Computed values

Bi replacing Ta in 3R-TaSe2 (25% Bi-doped) was studied in HSE06+D3(BJ), where its electronic density of states near the Fermi level (within about 0.4 eV) equals 0.162 states/eV per atom.
Within DFT (PBEsol), a neutral As monovacancy (3-fold site) in Ba2Pd3As3 [Immm, orthorhombic] (cell size N_atoms = 32) is found to have an electronic density of states near the Fermi level (within about 0.4 eV) of 0.394 states/eV per atom.
The neutral H interstitial in GeSi4C2 [Cm, monoclinic] (cell size N_atoms = 42) was studied in optB88-vdW, where its electronic density of states near the Fermi level (within about 0.4 eV) equals 0.138 states/eV per atom.
Neutral antisite Sn on the Pt sublattice in PtPdSn4 [P4/mmm, tetragonal] (cell size N_atoms = 24) was studied in DFT (PBEsol), where its electronic density of states near the Fermi level (within about 0.4 eV) equals 0.424 states/eV per atom.
Ta2Nb2SeS11 [Pm, monoclinic] was studied in vdW-DF-C09, where its electronic density of states near the Fermi level (within about 0.4 eV) equals 0.192 states/eV per atom.
Ni replacing Co in Sc3CoAl5 [Amm2, orthorhombic] (1 out of 4) was studied in AM05, where its electronic density of states near the Fermi level (within about 0.4 eV) equals 0.512 states/eV per atom.
Within r2SCAN+SOC, Zr3O [P6_322, hexagonal] is found to have an electronic density of states near the Fermi level (within about 0.4 eV) of 0.631 states/eV per atom.
Within DFT (PBEsol), Ir substituting for Sc in Sc2C [P-3m1] (1 in 18) is found to have an electronic density of states near the Fermi level (within about 0.4 eV) of 0.743 states/eV per atom.
Within DFT (PBEsol), Cr2AuSe4 [Fd-3m, cubic] is found to have an electronic density of states near the Fermi level (within about 0.4 eV) of 0.372 states/eV per atom, a spin polarisation of the electronic states near the Fermi level of 59.67 %, a Hill shear modulus of 20.93 GPa, a VRH-averaged elastic modulus E of 58.12 GPa, a C11 of 110.1 GPa and a C12 of 75.22 GPa.
A neutral W-on-Nb antisite in Nb2WMoSe8 [P-6m2] (36-atom cell) was studied in r2SCAN+D3(BJ)-ATM, where its electronic density of states near the Fermi level (within about 0.4 eV) equals 0.367 states/eV per atom.
Within rev-vdW-DF2, Cr replacing Mo in TaWMoP3 [P-6m2, hexagonal] (1 out of 6) is found to have an electronic density of states near the Fermi level (within about 0.4 eV) of 0.447 states/eV per atom.
Within OFR2, a neutral Ti vacancy (site 1 of 3) in Ti5ZnAl4 [P4/mmm] (40-atom cell) is found to have an electronic density of states near the Fermi level (within about 0.4 eV) of 0.861 states/eV per atom.
Within optB88-vdW, PdBiTe [P2_13, cubic] is found to have an electronic density of states near the Fermi level (within about 0.4 eV) of 0.434 states/eV per atom.
Within r2SCAN+SOC, SrPtIn4 [Cmcm] is found to have an electronic density of states near the Fermi level (within about 0.4 eV) of 0.354 states/eV per atom.
Mn substituting for Cu in CaCuSn [P4/nmm] (1 in 8) was studied in DFT (PBEsol), where its electronic density of states near the Fermi level (within about 0.4 eV) equals 0.481 states/eV per atom, its spin polarisation of the electronic states near the Fermi level equals 6.35 %, its cell spin magnetic moment equals 3.123 μ_B and its highest spin moment of any atom equals 3.357 μ_B.
Cd replacing Au (site 1 of 2) in Au4InSb [P2/c, monoclinic] (1 out of 16) was studied in hybrid DFT (HSE06), where its electronic density of states near the Fermi level (within about 0.4 eV) equals 0.294 states/eV per atom.
Within rev-vdW-DF2, vanadium replacing Ru in RuB2 [Pmmn, orthorhombic] (1 out of 8) is found to have an electronic density of states near the Fermi level (within about 0.4 eV) of 0.208 states/eV per atom.
Mg replacing Li in LiCaSi2 [Pnma, orthorhombic] (12.5% Mg-doped) was studied in hybrid DFT (HSE06), where its electronic density of states near the Fermi level (within about 0.4 eV) equals 0.206 states/eV per atom.
Within DFT (PBEsol), a neutral Sn monovacancy in AgSnF6 [P-1, triclinic] (cell size N_atoms = 32) is found to have an electronic density of states near the Fermi level (within about 0.4 eV) of 0.448 states/eV per atom.
Ca3Pd2In3Ge [P31m, trigonal] was studied in vdW-DF2, where its electronic density of states near the Fermi level (within about 0.4 eV) equals 0.425 states/eV per atom.
Within hybrid DFT (HSE06), Tl replacing Ga in InGaAs2 [R-3m, rhombohedral] (1 out of 7) is found to have an electronic density of states near the Fermi level (within about 0.4 eV) of 0.427 states/eV per atom.
Within optB86b-vdW, Hf3TiN [Amm2, orthorhombic] is found to have an electronic density of states near the Fermi level (within about 0.4 eV) of 0.782 states/eV per atom.
Within rMS-RPBEl, Ta replacing Ti in Mg2TiGa [P4/mmm, tetragonal] (1 out of 8) is found to have an electronic density of states near the Fermi level (within about 0.4 eV) of 0.523 states/eV per atom.
Within mBEEF, Pb substituting for In (next to 2 Ir) in BaIrIn4 [Pmma] (1 in 16) is found to have an electronic density of states near the Fermi level (within about 0.4 eV) of 0.298 states/eV per atom.